[r2SCAN meta-GGA] MnAu6Al2 (space group C2/m): distance between the nearest gold and aluminum atoms = 2.59 Å, distance between the nearest manganese and gold atoms = 2.75 Å
[r2SCAN+rVV10] Y8SiTe3Se3 (space group R-3m): distance between the nearest yttrium and silicon atoms = 2.81 Å, distance between the nearest yttrium and selenium atoms = 2.83 Å, distance between the nearest yttrium and tellurium atoms = 3.06 Å
[r2SCAN meta-GGA] Ag3Au3In (space group P63/m): distance between the nearest silver and gold atoms = 2.89 Å, distance between the nearest gold and indium atoms = 2.90 Å
[r2SCAN meta-GGA] CsLuF4 (space group Cmcm): distance between the nearest lutetium and fluorine atoms = 2.10 Å, distance between the nearest cesium and fluorine atoms = 3.00 Å
[r2SCAN meta-GGA] CaZrAs (space group I4/mmm): distance between the nearest zirconium and arsenic atoms = 2.93 Å, distance between the nearest calcium and arsenic atoms = 3.04 Å
[r2SCAN meta-GGA] Ca5Pt2Sb (space group I4/mcm): shortest Pt–Pt distance = 2.72 Å, distance between the nearest calcium and platinum atoms = 2.98 Å, distance between the nearest calcium and antimony atoms = 3.34 Å
[r2SCAN+rVV10] C8H7I2NS2 (space group Pna21): distance between the nearest carbon and hydrogen atoms = 1.08 Å, distance between the nearest carbon and nitrogen atoms = 1.35 Å, shortest C–C distance = 1.39 Å, distance between the nearest carbon and sulfur atoms = 1.69 Å, distance between the nearest sulfur and iodine atoms = 2.75 Å, shortest I–I distance = 2.84 Å
[r2SCAN meta-GGA] Tl2Zn3TcF12 (space group R-3m): distance between the nearest technetium and fluorine atoms = 1.94 Å, distance between the nearest zinc and fluorine atoms = 1.97 Å, distance between the nearest thallium and fluorine atoms = 2.81 Å
[r2SCAN+U] Ca2MgNpO6 (space group P21/c): distance between the nearest neptunium and oxygen atoms = 2.06 Å, distance between the nearest magnesium and oxygen atoms = 2.10 Å, distance between the nearest calcium and oxygen atoms = 2.33 Å
[r2SCAN meta-GGA] MgNi7As2 (space group I4/mmm): distance between the nearest nickel and arsenic atoms = 2.30 Å, distance between the nearest magnesium and nickel atoms = 2.58 Å, shortest Ni–Ni distance = 2.58 Å
[r2SCAN+U] TlMn(PO4)2 (space group R-3): distance between the nearest phosphorus and oxygen atoms = 1.54 Å, distance between the nearest manganese and oxygen atoms = 1.88 Å, distance between the nearest thallium and oxygen atoms = 2.77 Å
[r2SCAN meta-GGA] Ti5GaSn3 (space group P63/mcm): distance between the nearest titanium and gallium atoms = 2.60 Å, shortest Ti–Ti distance = 2.78 Å, distance between the nearest titanium and tin atoms = 2.83 Å